DFT results

W2Se3Te, sheet, -1% biaxial strain in its plane; PBE (remark: doubtful); electron affinity 3.68 eV
Tl<sub>4</sub>AgInH<sub>8</sub> (#65); WC; energy of formation 0.37 eV/atom
ordered KI<sub>0.5</sub>Br<sub>0.5</sub> (#123); PBE; energy of formation -1.65 eV/atom
SnPbSSe (#156); PBE; volume 29.2 Å³/atom
GaP (R-3m), at 12 GPa; LDA; static permittivity 12.6; vs expt.: GaP (cubic, F-43m) at ambient pressure: static permittivity = 11.1
YNbPtZn (#6), +0.5% isotropic strain within the (001) plane; PBE; lattice constant a 3.430 Å; lattice constant b 4.479 Å; lattice constant c 5.211 Å; density 9.354 g/cm³; mean distance to the nearest neighbour 2.699 Å; shortest distance from Nb to its first shell of neighbours 2.638 Å
Ti<sub>2</sub>Si<sub>3</sub>C<sub>5</sub> (#156), in the unit cell of Hf<sub>2</sub>Si<sub>3</sub>C<sub>5</sub>; BLYP; calculated band gap 1.11 eV
ScCu<sub>2</sub>InO<sub>4</sub> (#12), (001) plane strained biaxially by -3%, remaining dimensions unchanged; LDA; mean in-plane stress, positive in tension -13.89 GPa